First-principles data

Sn at the Σ5 (001) twist grain boundary in bcc Mo, 1.01 solute atoms per nm² by r2SCAN (remark: this method missed its lab check) → solute segregation energy from its most stable site in bulk Mo to the most favourable segregation site (negative for exothermic segregation) -0.72 eV